Crystal  Symmetry  Functional  net magnetic moment μ [μB per atom]
Th2HfNbSb2  Immm  r²SCAN  0.00
YRu2O6  P-31m  r²SCAN  0.00
Cr6Ga3CN2  Cmcm  r²SCAN  0.00
Nb3Ge5  I-42m  r²SCAN  0.00
ZnSnSb2 (zinc tin antimonide)  R3m  r2SCAN+rVV10  0.00
HfCO4  P1  r2SCAN+rVV10  0.00
Fe4Ga2O9  C2/m  r²SCAN  0.00
NaAgNi3O8  R-3m  r2SCAN+U  0.00
ordered Ta0.5Nb0.5WS4  Pmm2  r2SCAN+D4  0.00
Sc4Si  P-421c  r²SCAN  0.40
Z-phase CrTaN  P4/nmm  r²SCAN  0.00
NbNi3P3  Pmmn  r2SCAN+rVV10  0.00